Computed values

When Sn at a substitutional site (Sn_C) in diamond (carbon) (neutral charge state) is calculated with PBEsol (remark: from a small supercell, whose images affect the defect strongly), the distance from Sn to C (the 4 nearest C) is 1.87 Å and the stretching force constant between Sn and C (the 4 nearest C) is 32.6 eV/Å².
When the reaction Ru(chd)(CO)3 → Ru(chd)(CO)2* + CO* (Ru(chd)(CO)3 = tricarbonyl(1,3-cyclohexadiene)ruthenium) at a full inhibitor layer of 3-hexyne (bound by hexyne → C6H9* + ½ H2; 3.2 per nm²) on clean ruthenium (0001) surface (in-plane cell area 1.57 nm², pressure of the gas 10 Pa) is calculated with transition-state theory on rev-vdW-DF2//r2SCAN+rVV10 (remark: not checked against measurements; a higher saddle may lie on the way; from a constrained structure, not a true saddle; with estimated vibrations), the Arrhenius activation energy of the reaction from the adsorbed state (250 °C) is 1.62 eV, the log10 of the rate constant of the reaction from the adsorbed state in s⁻¹ (250 °C) is -5.3, the log10 of the reverse rate constant in s⁻¹ (250 °C) is -1.8 and the log10 of the reaction probability per collision (250 °C) is -20.6.
We ran r2SCAN on an O atom (of a hydroxyl; neighbours Zn at 2.00 Å (which has 4 O), In at 2.21 Å (5 O), In at 2.27 Å (6 O); H at 0.971 Å; 0.97 Å from the defect) at interstitial H (charge +1; as a hydroxyl; nearest metals Zn at 2.2 Å, Ga at 2.5 Å, In at 2.6 Å, In at 2.9 Å and In at 2.9 Å) in amorphous InGaZnO_x (In/Ga/Zn molar ratio 3/1/2) (remark: not checked against measurements; a learned potential made the glass; without the cell's charged background, about 0.2 eV higher per unit of positive charge; with the core hole its sign may differ) and found that its initial-state O 1s binding-energy shift (relative to its element's mean in the defect-free film) is 0.88 eV and its initial-state O 1s binding-energy shift (relative to the same atom without the defect) is 1.26 eV.
When a Si atom (bonded to 1 F at 1.58 Å and 3 O at 1.60 to 1.62 Å; bonded to the added F; 3.6 Å into the amorphous SiO2 from the interface) at a Si dangling bond (backed by three O) with added F (charge 0; 3.9 Å into the amorphous SiO2 from the interface) in a stack of SiO2-covered Si(001) (model #3) is calculated with r2SCAN ΔSCF on HSE06 geometries (remark: atoms' shifts narrowly missed their lab check; one small model of the interface; the frozen core made Si's shifts 12% too large in test molecules), the core-level Si 2p binding-energy shift (relative to the same atom without the defect) is 0.89 eV.